[r²SCAN] amorphous In-Zn-O with In:Zn = 5:1, O atom (bonded to 4 In at 2.08 to 2.25 Å), defect-free, melt-quenched sample 4 (remark: such values missed their lab check; a learned potential made the glass): C_Q (e²qQ/h) of ¹⁷O = 2.31 MHz, asymmetry ηQ of the quadrupole coupling tensor = 0.68
[LAK on r2SCAN geometries] amorphous Ga-Zn-O with Ga:Zn = 1:5, O atom (bonded to 2 Ga and 1 Zn; 3.72 Å from the defect) at an O vacancy (charge +2; the missing O was bonded to 1 Ga and 3 Zn; nearest metals Zn at 2.2 Å, Zn at 2.4 Å, Zn at 2.8 Å, Ga at 2.9 Å and Ga at 3.1 Å) (remark: such values missed their lab check; a learned potential made the glass; includes a lasting rearrangement of the glass): C_Q (e²qQ/h) of ¹⁷O = 4.69 MHz